Computed values

A Si dangling bond (backed by two Si and one Ge, a model of the Pb1 centre) near the interface of SiO₂ on Si₀.₇₅Ge₀.₂₅(001) strained to the silicon lattice (1.0 Å into the Si0.75Ge0.25 from interface 1, total charge 0, reaction: Si-H + H2O → Si-OH + H2) was studied in HISS (remark: one path at one site in one model; not checked against measurements), where its forward activation energy equals 2.35 eV.
an O vacancy near the interface of SiO₂ on the polar faces of 4H-SiC (0.9 Å into the amorphous SiO2 from interface 1, the Si face, (0001), of 4H-SiC against SiO2, total charge 0, reaction: Si-Si + H2O → Si-OH + H-Si) was studied in RPBE (remark: one path at one site in one model; the bonds that change differ from those named; an end point may not be fully relaxed; more than one step, with one saddle converged; not checked against measurements), where its forward activation energy equals 2.39 eV and its Ea,rev equals 2.21 eV.
A Si dangling bond (backed by three Si, a centre of the Pb family) near the interface of SiO2 on Si(001) (model 2) (1.2 Å into the Si from interface 2, total charge 0, reaction: Si• + H2 → Si-H + H) was studied in LC-ωPBE (remark: one path at one site in one model; the released atom ends up bonded, not free; the same calculation in HSE06 missed its lab check), where its forward activation energy equals 0.77 eV, its Ea,rev equals 0.87 eV and its reaction energy, ΔE equals -0.10 eV.
Within hybrid DFT (HSE06), V_O defect in the interface region of a-SiO₂ on a-InGaZnO₄ (6.4 Å into the amorphous InGaZnO4 from interface 1, total charge 0, reaction: the O vacancy + H2 → 2 H on its cations) (remark: one path at one site in one model; the reactants have a lower arrangement; not checked against measurements) is found to have a forward activation energy of 0.21 eV and a reaction energy, ΔE of -1.12 eV.
Within DFT (r2SCAN), a regular Si-O bond near the interface of HfO2/SiO2 on Si(001) (1.7 Å into the amorphous SiO2 from interface 1, the upper (001) face of Si against SiO2, total charge 0, reaction: among the atoms of Si-O + H2O, a step that breaks Hf-O and O-H and forms O-H and Si-O) (remark: one path at one site in one model; a more direct path may be much lower; not checked against measurements) is found to have a forward activation energy of 3.01 eV and an Ea,rev of 0.62 eV.